First-principles data

formula	symmetry	system	expt.	theory	remark	result
EuIn17SbSe8S9	P3m1	-	-	r2SCAN+rVV10	the magnetic order is undecided	magnetization M 0.19 μB/atom
TiNbSi4(311) surface	No. 22	slab: large	-	the study of adsorption in BEEF-vdW (on RPBE's structures)	-	BEEF-vdW error estimate for E_ads(H) 0.05 eV
YAgTe2	No. 113	-	-	DFT (r2SCAN)	-	calculated lowest direct bandgap 1.15 eV
PbSnF4	No. 123	-	PbSnF4 (fluorite, Fm-3m): band gap = 3.5 eV (quenched to room temperature)	hybrid DFT (HSE06)	-	calculated bandgap 4.39 eV